{"formula": "Ag1 Al3(100)", "sg": "P4/nmm", "case": "12.9 Å thick film", "xc": "HSE06", "remark": "doubtful", "density of states within about 0.2 eV of the Fermi level [states/eV per atom]": 0.307}
{"formula": "Al2 Cu2 Ni1", "sg": "Cm", "xc": "r²SCAN+rVV10", "density of states within about 0.2 eV of the Fermi level [states/eV per atom]": 0.267}
{"formula": "Al1 Ti5 Zn4(110)", "sg": "P4/mmm", "case": "7.9 Å thick film", "xc": "r2SCAN", "density of states within about 0.2 eV of the Fermi level [states/eV per atom]": 0.583, "spin polarisation near the Fermi level [%]": 2.30, "largest spin moment on one atom [μB]": 1.286}
{"formula": "Mo2 Ta5(001)", "sg": "I4/mmm", "case": "11.4 Å thick film", "xc": "HSE06", "density of states within about 0.2 eV of the Fermi level [states/eV per atom]": 0.546}